Computed values

Q: What does r2SCAN meta-GGA give for an In atom (bonded to 5 O; 2.60 Å from the defect) at interstitial H (charge -1; as a hydroxyl; nearest metals Ga at 2.5 Å, In at 2.6 Å, In at 2.9 Å, Ga at 2.9 Å and In at 3.0 Å) in amorphous InGaZnO4 of low density (5.24 g/cm³) (remark: such values missed their lab check, which had only other elements; a learned potential made the glass; metals trap two of the electrons, and in HSE06 such forms are almost never as stable as charge +1; includes a lasting rearrangement of the glass)?
A: The quadrupole coupling C_Q of ¹¹⁵In is -202 MHz and the field-gradient asymmetry η is 0.87.

Task: estimate the HSE06 on r²SCAN geometries result for an In atom (bonded to 6 O; 3.17 Å from the defect) at interstitial H (charge -1; as H on metal; nearest metals Ga at 1.6 Å, Ga at 2.1 Å, Ga at 3.1 Å, In at 3.2 Å and In at 3.2 Å) in amorphous In-Ga-Zn oxide (In:Ga:Zn = 3:1:1) (remark: such values missed their lab check, which had only other elements; a learned potential made the glass; usually not the lowest form at this charge; the sign means little, as η is near 1).
Answer: quadrupole coupling C_Q of ¹¹⁵In -198 MHz

Task: estimate the LAK on r²SCAN geometries result for an In atom (bonded to 5 O and 1 H; to 6 O without the defect; 2.34 Å from the defect) at an O vacancy holding one H (charge +1; as H on metal; the missing O was bonded to 3 In and 1 Zn; nearest metals In at 2.1 Å, In at 2.3 Å, Zn at 2.3 Å, In at 2.4 Å and Zn at 3.2 Å) in amorphous oxide with a metal composition of In:Ga:Zn = 4:2:3 (remark: such values missed their lab check, which had only other elements; a learned potential made the glass).
Answer: quadrupole coupling C_Q of ¹¹⁵In -118 MHz

Task: estimate the LAK on r²SCAN geometries result for an In atom (bonded to 5 O at 2.07 to 2.21 Å) in amorphous In-Ga-Zn oxide (In:Ga:Zn = 2:1:1) (defect-free, quenched sample 2) (remark: such values missed their lab check, which had only other elements; a learned potential made the glass).
Answer: quadrupole coupling C_Q of ¹¹⁵In -202 MHz

Q: What does r2SCAN meta-GGA give for an In atom (with a share of the trapped electrons; neighbours O at 2.10, 2.14, 2.25 and 2.41 Å; nearest metal Ga at 2.60 Å; 4.86 Å from the defect) at interstitial H (charge -1; as a hydroxyl; nearest metals Ga at 2.5 Å, In at 2.5 Å, Ga at 2.6 Å, Ga at 3.0 Å and Ga at 3.0 Å) in amorphous oxide with a metal composition of In:Ga:Zn = 2:3:1 (remark: such values missed their lab check, which had only other elements; a learned potential made the glass; it may ionize in a larger cell; metals trap two of the electrons, and in HSE06 such forms are almost never as stable as charge +1)?
A: The quadrupole coupling C_Q of ¹¹⁵In is -319 MHz and the field-gradient asymmetry η is 0.08.

Q: What does HSE06 on r²SCAN geometries give for an In atom (bonded to 4 O; 3.77 Å from the defect) at an O vacancy holding one H (charge +1; as H on metal; the missing O was bonded to 3 In; nearest metals In at 2.2 Å, In at 2.2 Å, In at 2.3 Å, In at 3.8 Å and In at 3.8 Å) in In₂O₃ (amorphous) (remark: such values missed their lab check, which had only other elements; a learned potential made the glass)?
A: The quadrupole coupling C_Q of ¹¹⁵In is -254 MHz.

Q: What does r2SCAN meta-GGA give for an In atom (bonded to 5 O; 3.12 Å from the defect) at interstitial H (charge +1; as a hydroxyl; nearest metals Zn at 2.4 Å, Zn at 2.5 Å, Zn at 2.6 Å, Zn at 2.6 Å and Zn at 2.7 Å) in a-In-Zn-O (cation ratio In:Zn = 1:5) (remark: such values missed their lab check, which had only other elements; a learned potential made the glass; includes a lasting rearrangement of the glass)?
A: The quadrupole coupling C_Q of ¹¹⁵In is -109 MHz and the field-gradient asymmetry η is 0.32.

Q: What does HSE06 on r²SCAN geometries give for an In atom (bonded to 6 O; to 5 O without the defect; 2.81 Å from the defect) at interstitial H (charge +1; as a hydroxyl; nearest metals Zn at 2.5 Å, Ga at 2.5 Å, In at 2.6 Å, In at 2.8 Å and In at 2.9 Å) in amorphous oxide with a metal composition of In:Ga:Zn = 3:1:2 (remark: such values missed their lab check, which had only other elements; a learned potential made the glass)?
A: The quadrupole coupling C_Q of ¹¹⁵In is -112 MHz.

Task: estimate the LAK on r²SCAN geometries result for an In atom (bonded to 5 O at 2.05 to 2.29 Å) in amorphous oxide with a metal composition of In:Ga:Zn = 10:1:1 (pristine, quenched model 3) (remark: such values missed their lab check, which had only other elements; a learned potential made the glass; the sign means little, as η is near 1).
Answer: quadrupole coupling C_Q of ¹¹⁵In -266 MHz

Task: estimate the r2SCAN meta-GGA result for an In atom (bonded to 6 O; 3.98 Å from the defect) at an O vacancy holding one H (charge -1; as H on metal; the missing O was bonded to 2 In and 1 Ga; nearest metals In at 1.7 Å, In at 1.8 Å, In at 2.1 Å, In at 3.0 Å and In at 3.6 Å) in amorphous oxide with a metal composition of In:Ga:Zn = 4:1:1 (remark: such values missed their lab check, which had only other elements; a learned potential made the glass; it may ionize in a larger cell; metals trap two of the electrons, and in HSE06 such forms are almost never as stable as charge +1).
Answer: quadrupole coupling C_Q of ¹¹⁵In 166 MHz and field-gradient asymmetry η 0.85

Task: estimate the HSE06 on r²SCAN geometries result for an In atom (bonded to 5 O; to 6 O without the defect; 3.89 Å from the defect) at an O vacancy holding one H (charge +1; as H on metal; the missing O was bonded to 4 In; nearest metals In at 2.1 Å, In at 2.2 Å, In at 2.6 Å, In at 3.0 Å and In at 3.5 Å) in a-In-Zn-O (cation ratio In:Zn = 2:1) (remark: such values missed their lab check, which had only other elements; a learned potential made the glass).
Answer: quadrupole coupling C_Q of ¹¹⁵In 221 MHz